clean (010) face of orthorhombic NiSi (Pnma, shortest axis b), surface Ni atom (bonded to 4 Si, and to C and Al of the adsorbate; 0.2 Å above the adsorbate-free surface's top heavy atom) beside reacted AlEt3 (split into C4H10Al (on Ni) and C2H5 (on Si)), adsorbed at a surface density of 0.89 × 10¹⁴ per cm²
functional: r2SCAN+rVV10
remark: the thin slab distorts; the surface is metastable, as it has a lower form; other products may be lower
shortest Ni–Si bond length: 2.26 Å
maximum Ni–Si bond length: 2.40 Å
Ni–C bond length to the adsorbate: 2.22 Å
Ni–Al bond length to the adsorbate: 2.32 Å